First-principles data

When free carriers (electrons) in BaCaAs2 (No. 187) is calculated with HSE06 + spin-orbit coupling, the largest ratio of power factor to scattering time at 600 K with a thermopower of at least 100 μV/K in magnitude is 12 ×10¹⁰ W/(m K² s) and the largest ratio of power factor to scattering time at 900 K with a thermopower of at least 100 μV/K in magnitude is 26 ×10¹⁰ W/(m K² s).
We ran r2SCAN + spin-orbit coupling on hole carriers in NaCl-type HoBi (remark: The undoped crystal's own electrons and holes change the coefficient by 10 μV/K or more up to 10²¹ per cm³ at 300 K, up to 10²¹ at 600 K and up to 10²¹ at 900 K, and the second set's often at heavier doping and lower temperature too. Those values, of which some even have their sign reversed, hang on the overlap, and on giving electrons and holes the same relaxation time. r2SCAN can close a real gap. In the DFT code and without spin-orbit coupling, HSE06 gives these bands no gap) and found that its peak thermoelectric power factor per relaxation time at 900 K is 0.0078 ×10¹⁰ W/(m K² s).
We ran r2SCAN + spin-orbit coupling on free carriers (electrons) in Ba2Nb2O7 (No. 36) and found that its largest ratio of power factor to scattering time at 300 K with a thermopower of at least 100 μV/K in magnitude is 5.2 ×10¹⁰ W/(m K² s).
We ran r2SCAN + spin-orbit coupling on holes in SrGe3S4 (Pm) (remark: The undoped crystal's own electrons and holes change the coefficient by 10 μV/K or more up to 10¹⁸ per cm³ at 900 K, and the second set's often at heavier doping and lower temperature too. Those values hang on the gap, and on giving electrons and holes the same relaxation time. r2SCAN usually makes a gap too narrow. HSE06 gives these bands a gap of 1.19 eV) and found that its peak thermoelectric power factor per relaxation time at 300 K is 8.0 ×10¹⁰ W/(m K² s), its peak thermoelectric power factor per relaxation time at 600 K is 18 ×10¹⁰ W/(m K² s) and its peak thermoelectric power factor per relaxation time at 900 K is 30 ×10¹⁰ W/(m K² s).
When free carriers (electrons) in Rb3PdF5 (No. 127) is calculated with HSE06 + spin-orbit coupling (remark: The electrons are so heavy that they may hop rather than move in bands, which the calculation assumes), the peak thermoelectric power factor per relaxation time at 300 K is 1.7 ×10¹⁰ W/(m K² s), the peak thermoelectric power factor per relaxation time at 600 K is 0.90 ×10¹⁰ W/(m K² s) and the peak thermoelectric power factor per relaxation time at 900 K is 0.61 ×10¹⁰ W/(m K² s).
When electrons in ErAgGe (P-62m) is calculated with r2SCAN + spin-orbit coupling (remark: The undoped crystal's own electrons and holes change the coefficient by 10 μV/K or more up to 10²⁰ per cm³ at 300 K, up to 10²¹ at 600 K and up to 10²¹ at 900 K, and the second set's often at heavier doping and lower temperature too. Those values hang on the overlap, and on giving electrons and holes the same relaxation time. r2SCAN can close a real gap. In the DFT code and without spin-orbit coupling, HSE06 gives these bands no gap), the peak thermoelectric power factor per relaxation time at 300 K is 1.9 ×10¹⁰ W/(m K² s), the peak thermoelectric power factor per relaxation time at 600 K is 4.6 ×10¹⁰ W/(m K² s) and the peak thermoelectric power factor per relaxation time at 900 K is 8.2 ×10¹⁰ W/(m K² s).
We ran HSE06 + spin-orbit coupling on hole carriers in β-SnSe and found that its largest ratio of power factor to scattering time at 300 K with a thermopower of at least 100 μV/K in magnitude is 7.1 ×10¹⁰ W/(m K² s).
When electrons in O3-NaRhO2 (R-3m) is calculated with r2SCAN + spin-orbit coupling, the peak thermoelectric power factor per relaxation time at 300 K is 25 ×10¹⁰ W/(m K² s), the peak thermoelectric power factor per relaxation time at 600 K is 63 ×10¹⁰ W/(m K² s) and the peak thermoelectric power factor per relaxation time at 900 K is 88 ×10¹⁰ W/(m K² s).
We ran r2SCAN + spin-orbit coupling on hole carriers in BaLaAgSeS2 (No. 63) and found that its peak thermoelectric power factor per relaxation time at 300 K is 7.2 ×10¹⁰ W/(m K² s), its peak thermoelectric power factor per relaxation time at 600 K is 18 ×10¹⁰ W/(m K² s) and its peak thermoelectric power factor per relaxation time at 900 K is 27 ×10¹⁰ W/(m K² s).
We ran HSE06 + spin-orbit coupling on free carriers (electrons) in Te2O3F2 (No. 2) and found that its peak thermoelectric power factor per relaxation time at 300 K is 12 ×10¹⁰ W/(m K² s), its peak thermoelectric power factor per relaxation time at 600 K is 29 ×10¹⁰ W/(m K² s) and its peak thermoelectric power factor per relaxation time at 900 K is 39 ×10¹⁰ W/(m K² s).
We ran r2SCAN + spin-orbit coupling on free carriers (electrons) in K2Mg(NH2)4 (No. 14) and found that its peak thermoelectric power factor per relaxation time at 300 K is 2.8 ×10¹⁰ W/(m K² s), its peak thermoelectric power factor per relaxation time at 600 K is 8.0 ×10¹⁰ W/(m K² s) and its peak thermoelectric power factor per relaxation time at 900 K is 14 ×10¹⁰ W/(m K² s).
When hole carriers in CdMoTeO6 (No. 113) is calculated with r2SCAN + spin-orbit coupling, the peak thermoelectric power factor per relaxation time at 300 K is 22 ×10¹⁰ W/(m K² s), the peak thermoelectric power factor per relaxation time at 600 K is 24 ×10¹⁰ W/(m K² s) and the peak thermoelectric power factor per relaxation time at 900 K is 22 ×10¹⁰ W/(m K² s).
When free carriers (electrons) in YAg(CO3)2 (No. 15) is calculated with r2SCAN + spin-orbit coupling, the peak thermoelectric power factor per relaxation time at 300 K is 3.9 ×10¹⁰ W/(m K² s), the peak thermoelectric power factor per relaxation time at 600 K is 10 ×10¹⁰ W/(m K² s) and the peak thermoelectric power factor per relaxation time at 900 K is 18 ×10¹⁰ W/(m K² s).
We ran r2SCAN + spin-orbit coupling on electrons in BaSrTiS4 (P21/m) and found that its peak thermoelectric power factor per relaxation time at 300 K is 8.1 ×10¹⁰ W/(m K² s), its peak thermoelectric power factor per relaxation time at 600 K is 13 ×10¹⁰ W/(m K² s) and its peak thermoelectric power factor per relaxation time at 900 K is 16 ×10¹⁰ W/(m K² s).
When free carriers (electrons) in Ca4P6N12S (No. 217) is calculated with HSE06 + spin-orbit coupling, the largest ratio of power factor to scattering time at 300 K with a thermopower of at least 100 μV/K in magnitude is 3.1 ×10¹⁰ W/(m K² s).
We ran r2SCAN + spin-orbit coupling on hole carriers in BiInTe3 (No. 11) (remark: The undoped crystal's own electrons and holes change the coefficient by 10 μV/K or more up to 10¹⁹ per cm³ at 300 K, up to 10²⁰ at 600 K and up to 10²⁰ at 900 K, and the second set's often at heavier doping and lower temperature too. Those values, of which some even have their sign reversed, hang on the gap, and on giving electrons and holes the same relaxation time. r2SCAN usually makes a gap too narrow. HSE06 gives these bands a gap of 0.24 eV) and found that its largest ratio of power factor to scattering time at 600 K with a thermopower of at least 100 μV/K in magnitude is 15 ×10¹⁰ W/(m K² s).